r²SCAN ΔSCF gives an O atom (neighbours Zn at 1.97 Å (which has 4 O), In at 2.20 Å (3 O), In at 2.23 Å (6 O), In at 2.41 Å (6 O); 2.62 Å from the defect) at an O vacancy (charge 0; the missing O was bonded to 1 In and 2 Zn; nearest metals In at 1.3 Å, Zn at 1.7 Å, Zn at 2.7 Å, Zn at 2.8 Å and Zn at 3.2 Å) in amorphous In-Ga-Zn oxide (In:Ga:Zn = 5:1:6) (remark: not checked against measurements; a learned potential made the glass; includes a lasting rearrangement of the glass) a core-electron binding energy shift ΔCEBE of O 1s from the O mean in the defect-free film of 0.12 eV.
HSE06 ΔSCF on r²SCAN+rVV10 geometries gives an O atom (bonded to 2 Ge of the surface) of reacted N2O (split into N2 (with no bond to the surface) and O (on Ge)) on Ge(100)-(2×1):H,OH with one of each on every dimer and all OH along the same edge of the row (adsorbed at an areal density of 0.78/nm²) (remark: not checked against measurements; other products may be lower) an O 1s XPS chemical shift referenced to the O atom bonded to N in the free N2O molecule of -6.85 eV.
HSE06 ΔSCF on r²SCAN geometries predicts that an O atom (neighbours Ga at 1.95 Å (which has 5 O), Zn at 2.11 Å (3 O), In at 2.34 Å (5 O), In at 2.36 Å (6 O), In at 2.46 Å (5 O); 2.1 Å from the defect) at an O vacancy (charge 0; the missing O was bonded to 2 In and 1 Zn; nearest metals Zn at 1.3 Å, In at 2.1 Å, In at 2.2 Å, Ga at 2.9 Å and Ga at 3.0 Å) in amorphous oxide with a metal composition of In:Ga:Zn = 2:1:3 (remark: not checked against measurements; a learned potential made the glass) has a core-electron binding energy shift ΔCEBE of O 1s from the O mean in the defect-free film of 0.13 eV.
HSE06 ΔSCF on r²SCAN geometries predicts that an O atom (neighbours Zn at 1.79 Å (which has 3 O), Zn at 1.91 Å (4 O), Zn at 1.91 Å (4 O); 3.02 Å from the defect) at an O vacancy (charge 0; the missing O was bonded to 1 Ga and 2 Zn; nearest metals Ga at 1.5 Å, Zn at 1.5 Å, Zn at 2.2 Å, Zn at 3.2 Å and Zn at 3.6 Å) in Ga-Zn-O in the amorphous phase (Ga:Zn at. ratio 1:5) (remark: not checked against measurements; a learned potential made the glass) has a core-electron binding energy shift ΔCEBE of O 1s from the O mean in the defect-free film of -0.54 eV.
r²SCAN ΔSCF on HSE06 geometries gives an O atom (bonded to 1 Zn at 1.94 Å and 3 In at 2.13 to 2.21 Å; 3.2 Å from the defect's centre; 3.0 Å into the amorphous InGaZnO4 from the interface) at an O vacancy with added N (charge -1; 0.1 Å into the amorphous InGaZnO4 from the interface) in a stack of all-amorphous Al2O3-on-InGaZnO4 stack (remark: atoms' shifts narrowly missed their lab check; one small model of the interface; includes a wider rearrangement of the stack) a ΔEB(O 1s) relative to the same atom in the defect-free system of -0.21 eV.
PBEsol ΔSCF on r²SCAN+rVV10 geometries gives an O atom (bonded to S, and to Si of the surface; one of 2 alike) of intact adsorbed SO2 on bare (010) surface of NiSi (space group Pnma, b < a and b < c) (adsorbed at an areal density of 0.89/nm²) (remark: not checked against measurements; the thin slab distorts; the surface is metastable, as it has a lower form) an O 1s binding energy shift relative to O bonded to S in gas-phase SO2 (work function of the adsorbate-free surface added) of -3.50 eV.
HSE06 ΔSCF gives an O atom (bonded to 1 H at 1.00 Å, 1 Al at 1.91 Å and 2 Zn at 2.02 Å; bonded to the added H; 0.5 Å into the amorphous InGaZn4O7 from the interface) at W on Zn's site with added H (charge +5; 1.9 Å into the amorphous InGaZn4O7 from the interface) in a stack of all-amorphous Al2O3-on-InGaZn4O7 stack (remark: atoms' shifts narrowly missed their lab check; one small model of the interface; includes a wider rearrangement of the stack; an unsure alignment) an O 1s XPS peak shift toward higher binding energy from the average position inside the amorphous InGaZn4O7 before the defect is introduced of 2.23 eV.
HSE06 ΔSCF on r²SCAN geometries predicts that an O atom (neighbours Ga at 1.88 Å (which has 4 O), Ga at 1.89 Å (4 O), Zn at 1.92 Å (4 O)) in Ga-Zn-O in the amorphous phase (Ga:Zn at. ratio 1:1) (defect-free quenched configuration #6) (remark: not checked against measurements; a learned potential made the glass) has a core-electron binding energy shift ΔCEBE of O 1s from the O mean in the defect-free film of 0.21 eV.
r²SCAN ΔSCF predicts that an O atom (neighbours Zn at 1.92 Å (which has 4 O), Zn at 2.01 Å (4 O), In at 2.22 Å (5 O), In at 2.27 Å (6 O)) in In-Zn-O in the amorphous phase (In:Zn at. ratio 1:1) (defect-free quenched configuration #7) (remark: not checked against measurements; a learned potential made the glass) has a core-electron binding energy shift ΔCEBE of O 1s from the O mean in the defect-free film of -0.21 eV.
r²SCAN ΔSCF gives an O atom (of a hydroxyl; neighbours Ga at 1.92 Å (which has 4 O), Zn at 2.04 Å (4 O), Zn at 2.43 Å (5 O); H at 0.992 Å; 0.99 Å from the defect) at interstitial H (charge -1; as a hydroxyl; nearest metals Zn at 2.3 Å, Ga at 2.4 Å, Ga at 2.5 Å, Ga at 2.7 Å and Ga at 2.8 Å) in Ga-Zn-O in the amorphous phase (Ga:Zn at. ratio 2:1) (remark: a learned potential made the glass; metals trap two of the electrons; includes a lasting rearrangement of the glass; without the cell's charged background, about 0.2 eV higher per unit of positive charge) a core-electron binding energy shift ΔCEBE of O 1s from the O mean in the defect-free film of 1.15 eV.
LAK ΔSCF on r²SCAN geometries gives an O atom (bonded to 4 Hf at 2.12 to 2.21 Å; 2.6 Å from the defect's centre; 4.2 Å into the monoclinic HfO2(010) from the electrode's outer plane) at N on O's site (4.5 Å into the monoclinic HfO2(010) from the electrode's outer plane) in a stack of monoclinic HfO2(010) between Mo(110) electrodes with 5.6 more O per nm² (remark: atoms' shifts narrowly missed their lab check; one small model of the interface) a ΔEB(O 1s) relative to the same atom in the defect-free system of -0.23 eV.
HSE06 ΔSCF on r²SCAN+rVV10 geometries gives an O atom (in Cl2HHfO; bonded to H and Hf, and to Zr of the surface) of the adsorbed product of the step O-HfCl3* + H2O → O-HfCl2(OH)* + HCl (earlier: HfCl4 binds at O-H and loses Cl as HCl) on hydroxylated monoclinic ZrO2 (001) facet with 7.5 μ-OH groups per nm² (adsorbed at an areal density of 0.93/nm²) (remark: not checked against measurements; the product may have lower forms) an O 1s core-level shift with respect to O bound to 2 H atoms in gaseous H2O of -2.85 eV.
r²SCAN ΔSCF on r²SCAN+rVV10 geometries predicts that a surface O atom (bonded to 2 La, and to Zr of the adsorbate; 0.2 Å below the adsorbate-free surface's top heavy atom; one of 2 alike) beside the adsorbed product of the step O-H* + O-Zr(NEtMe)3* → (O)2Zr(NEtMe)2* + HNEtMe (earlier: Zr(NEtMe)4 binds at O-H and loses NEtMe as HNEtMe) on hydroxylated hexagonal La2O3(0001), with 10.0 OH per nm² (coverage 0.83 per nm²) (remark: its lab check passed, but had no case like this; one of several forms of this termination; the surface is metastable, as it has a lower form; the substrate's O line converged slowly; the product may have lower forms; a little less sure, as it converged slowly) has an O 1s chemical shift referenced to the substrate's own O 1s line of 0.35 eV and a final-state contribution to the O 1s core-level shift relative to the substrate peak of 0.21 eV.
PBEsol ΔSCF on r²SCAN+rVV10 geometries predicts that an O atom (in C5H15N2O3Sn; bonded to O and Sn) of the adsorbed product of the step O-SnMe(NMe2)2* + O3 → O-Sn(NMe2)2(OOOMe)* (earlier: SnMe(NMe2)3 binds at O-H and loses NMe2 as HNMe2) on α-cristobalite SiO2 (101) with silanol number αOH = 4.9 nm⁻² (single silanols) (adsorbed at an areal density of 0.61/nm²) (remark: not checked against measurements; the product may have lower forms; less sure, as electrons probably drifted into a level that the hole pulls down) has an O 1s binding energy shift relative to O bonded to O in gas-phase O3 of -3.53 eV.
r²SCAN ΔSCF predicts that a Sc atom occupying a Mg lattice site neighboring a H interstitial in MgO (charge 0, atom: O with 5 Mg at 2.10 to 2.14 Å and 1 Sc at 2.19 Å, 2.2 Å from the defect) (remark: such values missed their lab check) has an O 1s core-level binding energy shift from the defect-free crystal of 0.07 eV, an initial-state component of the oxygen 1s XPS chemical shift, referenced to the defect-free host of 0.27 eV and a final-state relaxation contribution to the O 1s BE shift from the perfect-lattice value of -0.20 eV.
PBEsol ΔSCF on HSE06 geometries gives an O atom (bonded to 2 Si at 1.64 to 1.68 Å with an angle of 135°; 3.0 Å from the defect's centre; 0.4 Å into the Si from the interface) at a Si vacancy (charge -1; spin moment 1 μB; 2.1 Å into the Si from the interface) in a stack of SiO2 on Si(001) under 1.5% biaxial compression (remark: atoms' shifts narrowly missed their lab check; one small model of the interface; the mean of any spin-split line) a ΔEB(O 1s) relative to the same atom in the defect-free system of -0.67 eV.